First-principles data

When gallium at the silicon position complexed with chlorine at the carbon position (Ga_Si–Cl_C) in 4H-silicon carbide (4H polytype, charge -1, spin 1/2, on the hexagonal site of C and the hexagonal site of Si, about C1 symmetry, nucleus: Si with 3 C at 1.83 to 1.84 Å, 1 Cl at 2.45 Å and 3 Si at 2.63 to 2.64 Å, with the most spin) is calculated with r²SCAN on HSE06 geometries (remark: the isotropic part lacks core polarization), the isotropic hyperfine constant a(²⁹Si) is -121 MHz and the A_dip(²⁹Si) (A∥ = A_iso + 2A_dip) is -41.7 MHz. When germanium at the silicon position complexed with gallium at the silicon position (Ge_Si–Ga_Si) in low quartz (silicon dioxide) (charge 0, spin 1/2, about C1 symmetry, nucleus: Si with 4 O at 1.59 to 1.62 Å, 3.52 Å from the atom with the most spin) is calculated with r²SCAN on HSE06 geometries (remark: HSE06, which gave the structure, may spread the hole too far; the isotropic part lacks core polarization), the isotropic hyperfine constant a(²⁹Si) is 2.20 MHz and the A_dip(²⁹Si) (A∥ = A_iso + 2A_dip) is -0.27 MHz.